pair of bare Cu(111) and, as its reference, amorphous Ta2O5 with 4.7 OH/nm², initial uptake of (cyclopentadienyl)trimethoxohafnium with no inhibitor, under 10 Pa of precursor
functional: transition-state theory on r2SCAN+rVV10 (no better than guessing on published processes)
remark: this method missed its lab check on sticking probabilities; first steps on ideal surfaces, not a film's selectivity; one patch of a glass that a learned potential made; the limits are for a further step that takes 1 s or no time; the slab has a lower form; this approach missed its lab check on selectivity
lower limit of log10 r_uptake(Cu(111)) − log10 r_uptake(Ta2O5) at 250 °C: -2.5
lower limit of log10 r_uptake(Cu(111)) − log10 r_uptake(Ta2O5) at 350 °C: -4.4